monoclinic La$_2$TaVO$_8$ (Cm)
functional: r²SCAN
mass per unit volume: 6.78 g/cm³
signed distance to the hull of all other phases (positive above): 95 meV atom⁻¹
atomization energy per atom: 6.91 eV atom⁻¹

monoclinic CaCo$_2$O$_4$ (P2/m)
functional: r2SCAN+rVV10
V/N: 10.5 Å³/atom

tetragonal CoZnIn$_2$ (P4$_2$/mnm)
functional: r²SCAN
ΔH$_f$: -0.04 eV atom⁻¹

monoclinic Bi$_2$Si$_2$O$_7$ (P2$_1$/c)
functional: r²SCAN
V/N: 14.2 Å³/atom

rhombohedral CuBe$_3$CoO$_5$ (R3m), temperature: 300
functional: r2SCAN+U
r2SCAN+U Boltzmann-transport lattice thermal conductivity κ$_l$ along the highest-κ direction at 300 K: 149.62 W m-1 K-1
average lattice thermal conductivity of the isotopically pure crystal at 300 K (BTE, r2SCAN+U): 116.39 W m-1 K-1
r2SCAN+U BTE 4ph share of heat-carrying phonon scattering at T = 300 K: 5.8 %
phonon mean free path at 50% cumulative lattice thermal conductivity at 300 K (BTE, r2SCAN+U): 77.9 nm
κ$_L$ along a at 300 K (BTE, r2SCAN+U): 149.62 W m-1 K-1
r2SCAN+U phonon thermal conductivity in the b direction at 300 K from the Boltzmann transport equation: 149.62 W m-1 K-1

cubic Li$_7$MgCu$_4$Ge$_4$(110) slab (P$\bar{4}$3m)
functional: r2SCAN+rVV10
γ$_{surf}$: 1.10 J m⁻²

cubic Ca$_6$CBi$_2$(110) slab (Fm$\bar{3}$m)
functional: r²SCAN
γ$_{surf}$: 0.77 J m⁻²

HfTaO3N (P21)
functional: r2SCANh
ΔH$_f$: -2.96 eV atom⁻¹